DFT results

[r²SCAN+rVV10] silicon (100)-(2×1) surface with one OH group and one hydrogen atom per dimer and the groups lined up on one side of the row, band of the rock of CH3 bonded to C (mixed with the N-C stretch of CH2 bonded to C and N; the 2nd highest in wavenumber of 3 such; 3 modes per cell) at the reacting site after the step O-H* + Hf(NEtMe)4 → O-Hf(NEtMe)3* + HNEtMe, 1.2 nm² cell (remark: not checked against measurements; this method's intensities are noisy on Si and Ge, and weak ones by twofold or more; the product may have lower forms): infrared intensity (per cell, field normal to the surface) = 29 km/mol
[rev-vdW-DF2] adsorbed Co(CO)3 on Si-terminated CoSi2(111) carrying 2.7 pre-adsorbed Co per nm², 1.12 nm² cell (remark: this method missed its lab check on clean surfaces): formation energy (against Co(s), CH4(g), H2O(g) and H2(g)) = 3.14 eV
[LC-ωPBE-D3(BJ)/SMD//B3LYP-D4] H3O⁺-mediated Ta–O bond hydrolysis in TaO(OH)2–OTaO(OH)2 (Ta2O5 cluster model) in aqueous solution, 1 further explicit water, etchant at 1 mol/L, hydrolysis (remark: this method missed its lab check; rough, as its top isn't a saddle; the metal has fewer neighbors than in many solids, so may react far more easily than its film; the metal may hold too few waters; with so few waters the separated reactants lie too high, so the etchant seems too reactive; ωB97M-V's barriers on metals are below measured ones; forms with a further bridge, which can be much lower, were left out): Gibbs energy barrier at 25 °C (largest rise from the reactants or any minimum reached first) = 59.9 kJ/mol, log10 of the Eyring rate per bond in s⁻¹ (25 °C, 1 mol/L of etchant) = 2.3
[PBEsol on r²SCAN geometries] tetragonal TiAl3 [I4/mmm], vacancy-mediated migration of germanium, on Al's site, paired with a vacancy of Al, rich limits set by the pure elements or spontaneous vacancies, ignoring other compounds (remark: the same calculation in r2SCAN missed its lab check; an upper bound; diffusion in real samples may be far faster): activation energy of diffusion with equilibrium vacancies (Ti-rich) = 2.79 eV, activation energy of diffusion with equilibrium vacancies (Al-rich) = 3.33 eV